Computed values

| compound | system | theory | shortest N–Si separation, defect charge 0 [Å] | N displacement from the ideal lattice site, charge state 0 [Å] | shortest N–Si separation, defect charge -1 [Å] | N displacement from the ideal lattice site, charge state -1 [Å] |
|---|---|---|---|---|---|---|
| elemental silicon | substitutional N dopant | DD-RSH-CAM | 1.86 | 0.45 | 1.84 | 0.56 |